Computed values

With LAK on r²SCAN geometries, we obtain for an H atom (of a hydroxyl; nearest O at 0.968 and 2.73 Å; its O has Ga at 1.93 Å (which has 4 O), Zn at 2.00 Å (4 O), Ga at 2.29 Å (5 O)) at interstitial H (charge +1; as a hydroxyl; nearest metals Ga at 2.5 Å, Zn at 2.5 Å, Ga at 2.7 Å, Ga at 3.4 Å and In at 3.4 Å) in melt-quenched amorphous InGaZnO<sub>4</sub> (quench rate 270 K/ps) (remark: such values missed their lab check, which had only other elements; a learned potential made the glass) a ²H C_Q of 0.297 MHz and a quadrupole asymmetry parameter η of 0.03.